Calculated properties

α-zinc orthovanadate by r2SCAN => shear modulus 52 GPa, Young's modulus 138 GPa
BaIn₂Sb₄ (Pnma, orthorhombic) by r2SCAN => shear modulus 20 GPa, Young's modulus 51 GPa
LiHf₃S₆ (P-3m1, trigonal) by r2SCAN+rVV10 => shear modulus 31 GPa, Young's modulus 76 GPa
Ag2In2Te3Se (C2) by r2SCAN => shear modulus 14 GPa, Young's modulus 38 GPa
Sc5Si2S2 (Cmce) by r2SCAN => shear modulus 54 GPa, Young's modulus 136 GPa
BaH(OH) (P4/nmm, tetragonal) by r2SCAN => shear modulus 25 GPa, Young's modulus 63 GPa
Ta₄CN₃ (Pm-3m, cubic) by r2SCAN => shear modulus 158 GPa, Young's modulus 412 GPa
TbScAgGa₃ (P3m1, trigonal) by r2SCAN => shear modulus 55 GPa, Young's modulus 136 GPa
BaSr₂Zn₄ (Immm, orthorhombic) by r2SCAN => shear modulus 8 GPa, Young's modulus 22 GPa
K₃SrNb₄O₁₂ (Im-3m, cubic) by r2SCAN => shear modulus 119 GPa, Young's modulus 296 GPa
CdAlSbTe (Pmn2₁, orthorhombic) by r2SCAN+rVV10 => shear modulus 21 GPa, Young's modulus 56 GPa
Ag2BeSiTe4 (I-4) by r2SCAN+rVV10 => shear modulus 20 GPa, Young's modulus 52 GPa
AuAs₂ (Pa-3, cubic) by r2SCAN => shear modulus 35 GPa, Young's modulus 94 GPa
Ca₂Co₄Ge₃P (P4mm, tetragonal) by r2SCAN+rVV10 => shear modulus 73 GPa, Young's modulus 178 GPa
CuCd₂InS₄ (I-42m, tetragonal) by r2SCAN => shear modulus 21 GPa, Young's modulus 58 GPa
Sr₄BiNTe (I4mm, tetragonal) by r2SCAN+rVV10 => shear modulus 25 GPa, Young's modulus 62 GPa
Ni₂TiSi (Fm-3m, cubic) by r2SCAN => shear modulus 40 GPa, Young's modulus 113 GPa
NbNiP (Pnma, orthorhombic) by r2SCAN+rVV10 => shear modulus 108 GPa, Young's modulus 282 GPa
PbSe2 (Fd-3m) by r2SCAN => shear modulus 12 GPa, Young's modulus 31 GPa
Ca₂YSe₃ (P-3m1, trigonal) by r2SCAN => shear modulus 41 GPa, Young's modulus 100 GPa
MgAu₄In (Cmmm, orthorhombic) by r2SCAN => shear modulus 18 GPa, Young's modulus 52 GPa
Rh4Zn3Sb (I4/mmm) by r2SCAN => shear modulus 85 GPa, Young's modulus 222 GPa
NaPtGaO₄ (Imma, orthorhombic) by r2SCAN => shear modulus 63 GPa, Young's modulus 166 GPa
Er2Hf2O7 (Fd-3m) by r2SCAN => shear modulus 106 GPa, Young's modulus 267 GPa
stannite-type Ag₂FeSnS₄ by r2SCAN => shear modulus 17 GPa, Young's modulus 47 GPa
cobalt chromite spinel by r2SCAN => shear modulus 83 GPa, Young's modulus 218 GPa
SrCa4(PO4)3F (P63) by r2SCAN => shear modulus 49 GPa, Young's modulus 125 GPa
pilsenite (Bi₄Te₃) by r2SCAN+rVV10 => shear modulus 22 GPa, Young's modulus 55 GPa
FeCoP (Pnma, orthorhombic) by r2SCAN => shear modulus 107 GPa, Young's modulus 270 GPa
Sm₂InGe₂ (P4/mbm, tetragonal) by r2SCAN+rVV10 => shear modulus 41 GPa, Young's modulus 105 GPa
D019 YAl3 (P63/mmc) by r2SCAN => shear modulus 45 GPa, Young's modulus 112 GPa
ZrFe₃Si₂ (C2/m, monoclinic) by r2SCAN => shear modulus 75 GPa, Young's modulus 193 GPa